Simulation summary

Within DFT-r2SCAN, monoclinic HfTaSe$_2$Te$_2$ in Cm is found to have an electronic DOS in a window of about ±0.2 eV centered on the Fermi energy of 0.434 states/eV per atom. Vac$_{\mathrm{O}}^{0}$ (site 1 of 9) in monoclinic alumina (Al$_2$O$_3$) in Pm (30-atom simulation cell) was studied in DD-r²SCANH, where its calculated largest energy gap near the Fermi level equals 5.948 eV and its calculated HOMO-LUMO energy gap ΔE$_{HL}$ equals 5.948 eV. In experiments on undoped Al2O3 (α (corundum), R-3c), the band gap is 9.0 eV (approximate value). MgYCu2 in Fm-3m was studied in r²SCAN+D3(BJ)+SOC, where its atomic volume equals 17.7 Å³ per atom. tetragonal Ti$_4$NbAl$_{11}$ in P4mm was studied in DFT-r2SCAN, where its electronic DOS in a window of about ±0.4 eV centered on the Fermi energy equals 0.400 states/eV per atom. Within DFT-HSE06, Zr substituting for La in MgLa2Zn in P4/mmm (1 in 16) is found to have an electronic DOS in a window of about ±0.4 eV centered on the Fermi energy of 0.756 states/eV per atom. Ga$_{\mathrm{Te}}$ in gamma-tellurium dioxide (1 in every 8 substituted) was studied in DFT-PBEsol, where its net spin magnetic moment per cell equals 1 μ_B and its largest atomic spin magnetic moment equals 0.176 μ_B. A neutral N interstitial in Pd6CuGa in P4/mmm (32-atom cell, from the pure elements) was studied in PET-OMAD-S (machine-learned potential), where its E$_f$ equals 1.59 eV. Within DFT-HSE06, Lu$_{\mathrm{Sc}}$ in hexagonal ScTi$_3$ in P6$_3$/mmc (1 in every 6 substituted) is found to have an electronic DOS in a window of about ±0.4 eV centered on the Fermi energy of 0.708 states/eV per atom. Within DFT-PBEsol, Vac$_{\mathrm{In}}^{0}$ in famatinite-type InGa$_3$P$_4$ (32 atoms per supercell, pure elements as reference) (remark: doubtful) is found to have an E$_f$ of 3.96 eV. The (100) surface plane of tetragonal MgCdZn$_2$O$_4$ in I$\bar{4}$m2 (thickness t = 11.1 Å) was studied in HSEsol (remark: doubtful: it includes the strain energy of another functional's geometry), where its surface energy equals 0.73 J m⁻². Within SevenNet-0 (machine-learned potential), Zn8SeTe7 in Pmm2 is found to have an atomic volume of 28.8 Å³ per atom. Within DFT-HSE06, a neutral B vacancy in Fe2PdAl2B2 in Cmmm (35-atom cell) is found to have an electronic DOS in a window of about ±0.4 eV centered on the Fermi energy of 0.211 states/eV per atom, a spin polarization P close to the Fermi level of 3.75 % and a largest atomic spin magnetic moment of 2.005 μ_B. cubic MgAuSb in F$\bar{4}$3m was studied in SevenNet-l3i5 (machine-learned potential), where its formation energy equals -0.44 eV per atom. Within DFT-r2SCAN, a (101) film of Nb$_4$CrSi$_3$ (with a thickness of about 9 Å) is found to have a calculated energy band gap of 0.00 eV. Within PET-OMat-S (machine-learned potential), a neutral Al vacancy (8-fold site) in Y3Ru2Al9 in Immm (28-atom cell, from the pure elements) is found to have an E$_f$ of 1.86 eV. Within PBEsol+DMFT, Si$_{\mathrm{P}}$ in orthorhombic Zn$_2$MnPN$_4$ in Fmm2 (1 in every 4 substituted) is found to have a largest paramagnetic-state d-shell local moment at long times of 3.945 μ_B and a largest instantaneous d-shell magnetic moment of 4.052 μ_B. Sc6ON4 in C2/m was studied in DFT-HSE06, where its formation energy equals -2.12 eV per atom. Within N12, Ti6C2N in P42/mnm is found to have an electronic DOS in a window of about ±0.4 eV centered on the Fermi energy of 0.630 states/eV per atom. The (100) surface of VRh in Cmmm (17.3 Å film) was studied in r²SCAN+SOC, where its surface energy equals 3.12 J m⁻². Within HISS, the (0001) surface plane of hexagonal CmCl$_3$ in P6$_3$/m (thickness t = 6.2 Å) is found to have a magnetic moment of 1.75 Bohr magnetons per atom. Within DFT-HSE06, Se$_{\mathrm{Y}}^{0}$ (next to 3 S and 3 Se) in triclinic Y$_6$Se$_2$S$_3$ in P$\bar{1}$ (33-atom simulation cell) is found to have an electronic DOS in a window of about ±0.4 eV centered on the Fermi energy of 0.477 states/eV per atom. Within SOGGA, B$_{\mathrm{C}}$ (site 3 of 3) in rhombohedral TaNbW$_2$C$_3$ in R3m (1 in every 12 substituted) is found to have an electronic DOS in a window of about ±0.4 eV centered on the Fermi energy of 0.426 states/eV per atom. Within DFT-HSE06, the (101) surface plane of tetragonal La$_2$Sb in P4/nmm (thickness t = 12.3 Å) is found to have a calculated energy band gap of 0.00 eV. As measured, bulk La2Sb (I4/mmm) has a band gap of 0 eV (a metal, no gap). Within DFT-PBEsol, a (001) film of LaPdIn$_2$ (ca. 11 Å thick, outermost indium exchanged for zinc) is found to have a calculated energy band gap of 0.00 eV.